Computed values

Sn2Ge2Te7Se [P1]
functional: PET-MAD-S 1.6 (machine-learned potential)
ΔE_f: -0.12 eV per atom